Calculated properties

formula & symmetry & case & method & remark & result \\
\hline
the reaction AlHCl2* → AlHCl* + Cl* on Al/Ru-terminated RuAl(110) & - & - & rev-vdW-DF2 & this method puts whole depositions too far uphill & reaction energy at infinite separation of the adsorbed species -0.18 eV \\
gas-phase dissociative ionization e⁻ + La(allyl)3 → La(allyl)2 + allyl⁺ + 2 e⁻ & - & - & ωB97M-V//ωB97X-D3(BJ) & not checked against measurements & thermochemical onset at 0 K 11.11 eV \\
aqueous HF-assisted H$_{2}$O$_{2}$ oxidation of the Ge-H bond of Ge(GeH$_{3}$)$_{3}$-H, a cluster model for germanium & - & 1 mol dm⁻³ preassociated etchant, 3 further water molecules treated explicitly, oxidation in one elementary step & ωB97M-V/SMD//B3LYP-D4 & this method missed its lab check; the change with temperature is unreliable; B3LYP-D4 and ωB97M-V disagree, so the saddle may be misplaced; probably too high, as this functional overestimates saddles with a long O-O bond; ωB97M-V's barriers for Ge and SiGe are far above those from measured etch rates & Gibbs free energy of activation ΔG‡ at 80 °C for the greatest climb from the reactants or any previously reached minimum 149.4 kJ/mol; log10(k$_{Eyring}$/s⁻¹) per bond at 80 °C with 1 mol/L pre-associated etchant -9.2 \\
tetragonal titania & I4$_{1}$/amd & anatase, shear system (010)[100], all other stress components zero & DFT (r2SCAN) & past the first instability in r2SCAN & d$_{min}$(Ti–O) at peak stress (neighbor pairs of the unstrained lattice) 1.85 angstrom; longest Ti-O distance at maximum stress among pairs that are neighbours in the undeformed lattice 2.14 angstrom \\
Cu_In + H near the interface of amorphous HfO$_{2}$ on amorphous In$_{2}$O$_{3}$ & - & 3.2 Å into the a-In$_{2}$O$_{3}$ from interface 1 & HISS & one site in one model; a metastable level in HSE06; includes a wider rearrangement of the stack; involves a charge at which the stack's own anions bond to each other; its depth differs with its charge; not checked against measurements & defect level (+3/+2) above E$_{V}$ of a-In$_{2}$O$_{3}$ 1.75 eV \\
bis(dimethylamino)dimethylsilane (BDMADMS) adsorbed on the bare Pt(111) surface & - & undissociated, 0.94 molecules/nm² & rev-vdW-DF2 & the same calculation in r2SCAN+rVV10 missed its lab check & adsorbate binding energy E$_{b}$ (more negative = stronger binding) -1.64 eV \\
reaction Co(iPr-amd)2* → Co(CH3CH(CH3)NC(CH3)NC(CH3)CH3)(iPr-amd)* + H* on Co/Si-terminated CoSi(100) precovered with 10.2 H per nm² & - & 1.56 nm² cell, iPr-amd: N,N'-diisopropylacetamidinate & RPBE//rev-vdW-DF2 & close to its periodic image, so may depend on the cell's size; the barrier may be far too high, as the path may not begin at the reactant's lowest pose; may be bound too weakly, as this method favours another spin; the reactant is unbound in this method, so this means little & activation barrier relative to the adsorbed reactant 0.81 eV \\
amorphous In-Zn mixed oxide with a molar In-to-Zn ratio of 1:2 & - & Zn atom (bonded to 4 O; 2.56 Å from the defect) at an O vacancy holding one H (charge +1; as H on metal; the missing O was bonded to 1 In and 3 Zn; nearest metals Zn at 1.9 Å, Zn at 2.0 Å, In at 2.3 Å, Zn at 2.6 Å and Zn at 3.4 Å) & LAK on r2SCAN geometries & such values missed their lab check; a learned potential made the glass & ⁶⁷Zn C_Q 54.6 MHz \\
amorphous oxide with a metal composition of In:Ga:Zn = 1:3:6 & - & O atom (bonded to 1 In and 2 Zn; 2.98 Å from the defect) at interstitial H (charge -1; as H on metal; nearest metals Zn at 1.7 Å, Zn at 1.7 Å, Zn at 3.1 Å, Zn at 3.1 Å and Zn at 3.3 Å) & DFT (r2SCAN) & not checked against measurements; a learned potential made the glass; usually not the lowest form at this charge; without the cell's charged background, about 0.2 eV higher per unit of positive charge; with the core hole its sign may differ & O 1s binding energy shift in the initial-state approximation, relative to the O mean in the pristine film -0.55 eV; O 1s binding energy shift in the initial-state approximation, relative to the same atom without the defect 0.11 eV \\
theta-Al2O3 & C2/m & Mg on Al's site next to Si on Al's site, charge -1, spin 1/2, on the Al site with 4 O at a mean 1.77 Å and the Al site with 6 O at a mean 1.93 Å, about C1 symmetry, nucleus: Mg with 6 O at 2.00 to 2.13 Å, part of the defect, 3.36 Å from the atom with the most spin & hybrid DFT (HSE06) & this charge is never the stable one & ²⁵Mg NQCC -5.01 MHz; electric field gradient asymmetry parameter 0.43; integrated spin magnetization in the atom's Voronoi volume 0.000 electrons \\
the aqueous oxidation of the Si-Si bond of SiH(OSiH3)2-SiH3 (a cluster model of silicon's native oxide) by H2O2 with HF & - & 3 further explicit waters, etchant at 1 mol/L, its parts already together, one-step oxidation & r2SCAN-D4/SMD//B3LYP-D4 & this method missed its lab check & Gibbs free energy of activation ΔG‡ at 25 °C for the greatest climb from the reactants or any previously reached minimum 57.0 kJ/mol; log10(k$_{Eyring}$/s⁻¹) per bond at 25 °C with 1 mol/L pre-associated etchant 2.8 \\
a single Sn adatom at a close-packed step of fcc Co(100) & - & - & RPBE & - & first-neighbour Co distance at the step foot 2.66 angstrom; QTAIM charge at the foot of the step 0.20 e; absolute value of the Hirshfeld magnetic moment at the step's foot 0.15 μB \\
wurtzite AlN with Hf on 6.25% of the cation sites and compensating vacancies on 2.08% of the cation sites & - & (0001) film at +3% biaxial strain, one quasi-random Al44Hf3N48 cell, uniform polarization reversal through the layered hexagonal structure & DFT-PBEsol & not checked against measurements & ferroelectric switching barrier 133.8 meV per formula unit; energy difference between the reversed and initial states at fixed dopant positions 1.2 meV per formula unit; spontaneous polarization P$_{s}$ (half the switched charge along c) 111.0 μC/cm2 \\
oxygen-vacancy–fluorine complex near the interface of amorphous-Al$_{2}$O$_{3}$-capped monolayer WSe$_{2}$ & - & 1.7 Å into the a-Al$_{2}$O$_{3}$ from interface 1 & HISS & one site in one model; shallow levels aren't counted; includes a wider rearrangement of the stack & ground-state charge for an electron chemical potential at the VBM of monolayer WSe$_{2}$ 1 e; stable defect charge at E$_{C}$ − E$_{F}$ = 0 in 1L WSe$_{2}$ -1 e \\
HZO & Pc & Si dopant on a Hf site paired with a F dopant on an O site (Si$_{Hf}$–F$_{O}$), polar orthorhombic phase, Hf and Zr in alternate (001) planes, charge 0, spin 1/2, on the O site with 2 Hf and 1 Zr at a mean 2.11 Å, about C1 symmetry, nucleus: O with 1 Hf at 2.09 Å and 2 Zr at 2.09 to 2.17 Å, 2.53 Å from the atom with the most spin & PBEsol on HSE06 geometries & this charge is never the stable one & isotropic ¹⁷O HFCC -30.3 MHz; uniaxial hyperfine constant b of the oxygen-17 nucleus (A∥ = a + 2b) -3.82 MHz; ¹⁷O NQCC 1.05 MHz; integrated spin magnetization in the atom's Voronoi volume 0.041 electrons \\
baddeleyite-type hafnia & - & Si dopant on a Hf site paired with a C dopant on an O site (Si$_{Hf}$–C$_{O}$), at the O site with 3 Hf neighbors (average distance 2.08 Å), spin moment 1 μB in the +3 charge state and 0 μB in the +2 charge state & DFT (r2SCAN) & it has rearranged away from the named sites; this method missed its lab check & (3+/2+) level relative to the valence band maximum 1.90 eV; (3+/2+) level's depth below the conduction band minimum 2.68 eV \\